Calculated properties

Calculations on cubic Al1 Fe1 Ru1 Ta1 [F-43m, #216] with DD-r²SCANH yield a computed widest gap near the Fermi level of 0.723 eV and a computed gap between filled and empty levels of 0.723 eV. Calculations on cubic Nb3 Rh12 Ta1 [Im-3m, #229] with MACE-MPA-0 (machine-learned potential) yield a formation energy of -0.54 eV/atom. With r²SCAN+rVV10, we obtain for brownmillerite-type Ca2MnAlO5 a density of states within about 0.4 eV of the Fermi level of 0.072 states/eV per atom, a spin polarisation near the Fermi level of 100 % and a largest spin moment on one atom of 3.470 μB. With DFT (PBEsol), we obtain for the (100) surface plane of orthorhombic Ba1 Ca1 Si1 [Pnma, #62] (4.2 Å film) a surface energy of 0.57 J/m2. With r2SCAN meta-GGA, we obtain for orthorhombic Au1 S4 V2 [Imm2, #44] a density of states within about 0.2 eV of the Fermi level of 0.695 states/eV per atom. With DFT (PBEsol), we obtain for the (100) surface plane of orthorhombic Br2 Li1 Rb1 [Immm, #71] (10.7 Å film) an electron affinity of 1.93 eV. Calculations on As_Si (next to 3 Ni and 6 Ta) in hexagonal Ni1 Si1 Ta1 [P-62m, #189] (16.7% As) with HSE06 hybrid DFT yield a density of states within about 0.4 eV of the Fermi level of 0.441 states/eV per atom. Measurements on Bi2 S3 (Pnma) find a smallest direct gap of 1.7 eV (electrodeposited film). With PBEsol+D3(BJ), we obtain for the (0001) surface plane of rhombohedral Bi2 S3 [R-3c, #167] (6.2 Å film) a computed smallest direct gap of 1.128 eV.